First-principles data

PBEsol run on interstitial O at the Σ9 (221)[1-10] symmetric tilt grain boundary in fluorite CoSi2, solute coverage 0.79 atoms/nm² (remark: not checked against measurements) finished: segregation energy from the same sort of site in bulk CoSi2 (negative if bound) (most stable site) = -1.23 eV
rev-vdW-DF2//r²SCAN+rVV10 run on ZrCp(NMe2)3 adsorbed on bare AlN(10-10), non-dissociative adsorption, θ = 0.59 nm⁻² (remark: not checked against measurements; partly dissociated, with a bond stretched by over 18%; at best metastable, as a reacted form is lower in r2SCAN+rVV10) finished: adsorption energy (negative if bound) = -3.93 eV
transition-state theory on rev-vdW-DF2//r²SCAN+rVV10 run on H-passivated Si(100)-2×1 with each dimer atom bonded to one H, MoCl5 adsorbed on a full inhibitor layer of butylphosphonic acid (bound by BuPO3H2 + H* → PC4H10O3* + H2; 5.1 per nm²), less one molecule per cell,, 1.18 nm² surface unit cell (remark: not checked against measurements; with estimated vibrations) finished: Arrhenius activation energy of molecular desorption (400 °C) = 0.49 eV, log10 of the rate constant of molecular desorption in s⁻¹ (250 °C) = 11.8, log10 of the rate constant of molecular desorption in s⁻¹ (400 °C) = 12.9
rev-vdW-DF2//r²SCAN+rVV10 run on CH2F2 adsorbed on hydroxylated monoclinic ZrO2(-111), with 4.5 bridging OH per nm², coverage 0.75 per nm², intact (remark: not checked against measurements) finished: adsorption energy (negative if bound) = -0.50 eV
ωB97M-V/SMD//B3LYP-D4 run on HF/H3O⁺-mediated cleavage of the Zr–N bond in aqueous solution (oxidised zirconium nitride surface modelled as a Zr(OH)3-NHZr(OH)3 cluster), 3 extra explicit H2O, [preassociated etchant] = 1 M, via initial coordination of the entering group to the metal (remark: this method missed its lab check; no saddle was found, so a constrained structure stands in for it; includes the metal's uptake of water; the metal may hold too few waters; forms with a further bridge, which can be much lower, were left out) finished: electronic energy of the second transition state relative to the separated reactants (Zr-N breaks) = -238.6 kJ/mol
r²SCAN+rVV10 run on phosphorus-doped oxide (PSG) with 1 P per 8 Si (Si32P4O74 cell), one CO2 molecule, lowest-energy interstitial site of one cell, centre 2.64 Å from the nearest pristine host atom, shortest contact with the host C···O 2.68 Å, static configuration (remark: the glass is a bond-switching model) finished: harmonic wavenumber of the guest with the glass held still (7th highest mode) = 130 cm-1, harmonic wavenumber of the guest with the glass held still (8th highest mode) = 110 cm-1, harmonic wavenumber of the guest with the glass held still (9th highest mode) = 60 cm-1
r²SCAN+rVV10 run on calcium- and hafnium-codoped wurtzite AlN, with 16.7% and 16.7% of cation sites occupied, respectively, (0001) film, +3% epitaxial strain, one Al32Ca8Hf8N48 SQS supercell (remark: not checked against measurements) finished: static permittivity perpendicular to c (at fixed strain) = 10.26, static permittivity along c (at fixed strain) = 13.46
ωB97X-D3(BJ) run on gaseous GeEtCl, name: chloro(ethyl)germanium finished: Hirshfeld charge on the Ge atom = 0.32 e, Hirshfeld charge on the ethyl ligand = -0.11 e, Hirshfeld charge on the Cl atom = -0.21 e
B2GP-PLYP-D3(BJ)//ωB97X-D3(BJ) run on dissociative attachment of a free electron to MoOF4 (gas phase, products MoF4⁻ and O) (remark: not checked against measurements) finished: thermochemical threshold energy at 0 K = 3.73 eV
PBEsol ΔSCF on r²SCAN+rVV10 geometries run on pristine cobalt (0001) substrate, O atom (in ClMoO2; bonded to Mo) of reacted MoO2Cl2 (split into ClMoO2 (on Co) and Cl (on Co)), adsorbate coverage of 1.19 per nm² (remark: not checked against measurements; other products may be lower) finished: core-level O 1s binding-energy shift (relative to O bonded to Mo in gaseous MoO2Cl2, after adding the adsorbate-free surface's work function) = -3.40 eV
r²SCAN ΔSCF on r²SCAN+rVV10 geometries run on pristine ruthenium (0001) substrate, C atom (in C6H6N; bonded to N and 2 C) of the adsorbed product of the step aniline → NHPh* + H* (aniline dissociates at a bond to H), adsorbate coverage of 0.99 per nm² (remark: not checked against measurements; the product may have lower forms) finished: core-level C 1s binding-energy shift (relative to C bonded to N and 2 C in gaseous aniline, after adding the adsorbate-free surface's work function) = -0.81 eV, initial-state part of the C 1s shift (relative to C bonded to N and 2 C in gaseous aniline, after adding the adsorbate-free surface's work function) = 2.14 eV, final-state (screening) part of the C 1s shift (relative to C bonded to N and 2 C in gaseous aniline, after adding the adsorbate-free surface's work function) = -2.95 eV
HSE06 run on L12 Rh3Zr [#221], cell and coordinates from the r²SCAN meta-GGA finished: ballistic conductance per area (across the (001) plane) = 0.879 ×10¹⁵ S/m², ballistic conductance per area (across the (110) plane) = 0.927 ×10¹⁵ S/m², ballistic conductance per area (across the (111) plane) = 0.967 ×10¹⁵ S/m²
rev-vdW-DF2 run on formation of Al(N(CH3)2)2* and (Cp)* from Al(N(CH3)2)2(Cp)* on CoAl(110) terminated by both Al and Co atoms (remark: this method missed its lab check; the program warned about an electronic state) finished: activation barrier from the adsorbed reactant = 0.48 eV
binary-encounter-Bethe (BEB) theory on Hartree-Fock orbitals with an ωB97M-V threshold run on gaseous TaF4(NHMe), name: tetrafluoro(methylamido)tantalum (remark: not checked against measurements; Hartree-Fock's electronic state may differ from DFT's) finished: electron-impact ionization rate coefficient (Maxwellian electrons, kT = 2 eV) = 9e-17 m³/s, electron-impact ionization rate coefficient (Maxwellian electrons, kT = 3 eV) = 8.7e-16 m³/s, electron-impact ionization rate coefficient (Maxwellian electrons, kT = 5 eV) = 7.4e-15 m³/s, electron-impact ionization rate coefficient (Maxwellian electrons, kT = 10 eV) = 5.2e-14 m³/s
HSE06 run on O vacancy in amorphous In–Ga–O with a cation ratio In:Ga of 1:5, mean over samples, Fermi level at the conduction band minimum, against ½O2 (remark: a learned potential made the glass; not checked against measurements) finished: lowest formation energy plus long-range migration barrier (charge +2) = 4.41 eV
HSE06 ΔSCF on r²SCAN+rVV10 geometries run on (0001) surface of β-Si3N4 with NH2 and NH coverages of 6.0 and 6.0 nm⁻², C atom (bonded to 3 H and N; one of 6 alike) of intact adsorbed Al(NMe2)3, adsorbate coverage of 0.67 per nm² (remark: its lab check passed, but had no case like this) finished: core-level C 1s binding energy (from the vacuum level of the adsorbate-free surface, calibrated to one measured line) = 288.98 eV